DFT results

## clean (001) face of HfO$_2$ in the monoclinic phase, surface Hf atom (bonded to 4 O, and to 2 Cl of the adsorbate; 0.8 Å below the adsorbate-free surface's top heavy atom) beside intact adsorbed ZrCl4, coverage 0.95 × 10¹⁴ cm⁻²
r2SCAN ΔSCF on r2SCAN+rVV10 geometries results
remark: its lab check passed, but had no case like this; the surface is metastable, as it has a lower form; partly dissociated, with a bond stretched by over 18%; a bond of the surface opens; less sure for a transition metal in a compound
hafnium 4f7/2 core-electron binding energy shift (ΔCEBE) from the same level in the substrate: 0.29 eV
initial-state contribution to the Hf 4f7/2 core-level shift relative to the substrate peak: 0.21 eV
final-state (screening) contribution to the Hf 4f7/2 binding energy shift from the substrate line: 0.08 eV